Formula  Space group  Case  Functional  Result  experiment
Fe2CoPt3  No. 65  -  PET-OMat-S (machine-learned potential)  shear modulus (VRH average) 89.08 GPa; Young's modulus (Voigt–Reuss–Hill average) 228.2 GPa; VRH Poisson's ratio 0.281; longitudinal sound velocity v_l (polycrystalline) 4.393 km s⁻¹; speed of sound (shear waves, polycrystal) 2.426 km s⁻¹; θ_D from elastic constants 335.4 K  -
MoB  No. 141  +1% uniaxial strain along [001]  LDA  computed band gap 0.00 eV  unstrained MoB (α, I41/amd): band gap 0 eV (metallic, no gap)